L11 CuNi (10$\bar{1}$0) (R$\bar{3}$m), t$_{film}$ = 5.7 Å by PBE → D(E) averaged from about 0.2 eV below to about 0.2 eV above E$_F$ 1.052 states/eV per atom, spin polarization around the Fermi energy -58.57 %, maximum site-projected spin moment 0.606 μB
CoCu3Al2 (R-3m), (11-20) surface, 5.8 Å film by PBEsol → D(E) averaged from about 0.2 eV below to about 0.2 eV above E$_F$ 0.736 states/eV per atom, maximum site-projected spin moment 1.237 μB
HfZrVN3 (P3m1) by BLYP (remark: doubtful) → D(E) averaged from about 0.2 eV below to about 0.2 eV above E$_F$ 0.520 states/eV per atom
NiCuAl (Imm2) by PBEsol → D(E) averaged from about 0.2 eV below to about 0.2 eV above E$_F$ 0.483 states/eV per atom, average Fermi velocity 6.132 10⁵ m/s
NiVF (11$\bar{2}$0) (R3m), t$_{film}$ = 3.9 Å by PBE → D(E) averaged from about 0.2 eV below to about 0.2 eV above E$_F$ 1.297 states/eV per atom
MoFe (Cmme), (010) surface, 8.3 Å film by PBEsol → D(E) averaged from about 0.2 eV below to about 0.2 eV above E$_F$ 0.901 states/eV per atom, spin polarization around the Fermi energy -11.74 %, maximum site-projected spin moment 2.390 μB
CoRuTa$_2$ (P4/mmm) by r2SCAN (remark: not the ground state) → D(E) averaged from about 0.2 eV below to about 0.2 eV above E$_F$ 0.553 states/eV per atom, average Fermi velocity 3.828 10⁵ m/s, spin polarization around the Fermi energy 12.51 %, maximum site-projected spin moment 1.708 μB
InNi$_2$Zr$_2$ (100) (P4/mbm), t$_{film}$ = 3.6 Å by PBEsol → D(E) averaged from about 0.2 eV below to about 0.2 eV above E$_F$ 1.194 states/eV per atom